| Crystal | Symmetry | Case | Functional | Result |
|---|---|---|---|---|
| L12 CuAu3 | - | As at the Au position (As_{Au}), substituted fraction x = 1/24 | r²SCAN | lattice parameter a 4.014 Å; mean dopant–neighbour distance over the 12 closest atoms 2.845 Å; lattice volume change on a per-atom basis 0.131 % |
| Pb4SSe2Te (110) surface | No. 123 | 15.4 Å thick | PBEsol | valence band maximum below the vacuum level 4.29 eV |